AsBa4BiSb2Zn2 (#6) was studied in PET-MAD-S 1.6 (machine-learned potential), where its lowest Γ-point phonon frequency excluding acoustic modes (imaginary reported as negative) equals 45.44 cm^-1.
Within SevenNet-0 (machine-learned potential), SrLa2TiO6 (R-3) is found to have an atomic volume of 15 A^3/atom.
Within B1WC, MgSO4 (I-4) (+1% uniaxial strain along [001], other dimensions held) is found to have a calculated min. direct gap of 7.404 eV, a ΔE vs. the undeformed cell of -0.104 meV per atom and a uniaxial stress (tension positive) of 0.241 GPa.
C2CoLa (#38) was studied in OFR2, where its density of states within about 0.2 eV of the Fermi energy equals 0.374 states/eV per atom and its Fermi velocity averaged over the Fermi surface equals 1.971 10⁵ m/s.
Within PET-OMAD-S (machine-learned potential), BiPSc2 (#194) is found to have an atomic volume of 22 A^3/atom.
BaP2Ti (#166) was studied in DFT-HSE06, where its bulk modulus B0 equals 76 GPa.
Within DD-r2SCANH, AgO2Sr (#12) is found to have a calculated band gap of 1.4 eV.
BCu2GaSe4 (#82) was studied in DFT-r2SCAN, where its bulk modulus B0 equals 81 GPa.
Within rev-vdW-DF2, ζ′-Au5Sn (at 10 GPa) is found to have a density of states within about 0.2 eV of the Fermi energy of 0.264 states/eV per atom.
Within DFT-r2SCAN, Mo3Nb3Pt2 (#155) is found to have a density of states within about 0.2 eV of the Fermi energy of 1.045 states/eV per atom.
BaSrFe4P2As2 (Amm2) was studied in DFT-PBEsol, where its formation energy equals -0.8 eV/atom.
Within MGGAC, Si7Sn (#115) is found to have a calculated band gap of 0.9 eV.